First-principles data

According to HISS, interstitial O in amorphous InGaZnO4 of low density (5.24 g/cm³) (at a site where it rests at charge 0 as a peroxide ion, with O bonded to In at 2.14 Å, In at 2.15 Å, and O bonded to Zn at 2.04 Å, In at 2.28 Å) (remark: a learned potential made the glass; not checked against measurements, and a related check on crystals missed; one site in one model; includes a lasting rearrangement of the glass) has a (0/2-) CTL below the CBM of 1.63 eV and a (0/2-) CTL above the VBM of 1.72 eV.